Calculated properties

With r2SCAN+SOC, we obtain for Au2SnBi [P-6m2] a density of states within about 0.2 eV of the Fermi energy of 0.394 states/eV per atom.

Calculations on the (110) surface of Cr3Si4 [I4/mmm] (6.4 Å film) with PBEsol yield a density of states within about 0.2 eV of the Fermi energy of 0.581 states/eV per atom.

With r2SCAN+SOC, we obtain for a (100)-oriented surface of IrPdGe2 [#31] (3.6 Å thick layer) a density of states within about 0.2 eV of the Fermi energy of 0.553 states/eV per atom.

With HSE06, we obtain for a (010)-oriented surface of NbTi5C6 [#12] (9.2 Å thick layer) a density of states within about 0.2 eV of the Fermi energy of 0.255 states/eV per atom.

Calculations on the (010) surface of Ta2MoN3 [Pmc21] (8.9 Å film) with optPBE-vdW yield a density of states within about 0.2 eV of the Fermi energy of 0.577 states/eV per atom.

Calculations on the (110) surface of Mg2La3In [P4/mmm] (13.8 Å film) with r2SCAN+SOC yield a density of states within about 0.2 eV of the Fermi energy of 0.965 states/eV per atom.

Calculations on Sc4PtNi2Au [#166] with HSE06 yield a density of states within about 0.2 eV of the Fermi energy of 0.494 states/eV per atom.

Calculations on Ag3In [#59] with WC yield a density of states within about 0.2 eV of the Fermi energy of 0.312 states/eV per atom.